Calculated properties

Compound	Symmetry	Theory	Remark	Energy of mixing from Ba2MnWO6 and Sr2MnWO6 in the Fm-3m structure [meV/atom]
BaMnO6SrW	F-43m	PBEsol+U+SOC	doubtful: it includes the strain energy of another functional's geometry	3.642